DFT results

Crystal	Case	Method	Closest O(ads)–Ir(surf) contact [Å]
atomic O adsorbed on Ir(111) precovered with 2.5 Me-amd per nm²	1.61 nm² cell, Me-amd: N,N'-dimethylacetamidinate	rev-vdW-DF2	2.07